Calculated properties

antiferrodistortive strontium titanium oxide, silver at the titanium position, spin-1/2 center with charge -2 and approximate inversion symmetry (C_i) | DFT-HSE06 (remark: some of the distortion may be the host's own) | net spin on all the Ag atoms: 0.56 electrons | net spin on all the O atoms: 0.39 electrons | net spin on all the Sr atoms: -0.01 electrons | net spin on all the Ti atoms: 0.06 electrons
zinc monoxide (ZnO), nitrogen-silver pair (N_{O}–Ag_{Zn}), q = +3, S = 1/2, approximate Cs symmetry | PBEsol on HSE06 geometries | net spin on all the Ag atoms: 0.00 electrons | net spin on all the N atoms: 0.68 electrons | net spin on all the O atoms: 0.29 electrons | net spin on all the Zn atoms: 0.03 electrons
β-trisilicon tetranitride, silver at the silicon position, charge state -1, S = 1, approximately Cs symmetry | PBEsol on HSE06 geometries | net spin on all the Ag atoms: 0.58 electrons | net spin on all the N atoms: 1.33 electrons | net spin on all the Si atoms: 0.09 electrons
baddeleyite (zirconium oxide), silver at the zirconium position, charge state 0, total spin 1/2, approximate point group C1 | r2SCAN on HSE06 geometries (remark: a lower, rearranged state exists) | net spin on all the Ag atoms: 0.01 electrons | net spin on all the O atoms: 1.03 electrons | net spin on all the Zr atoms: -0.03 electrons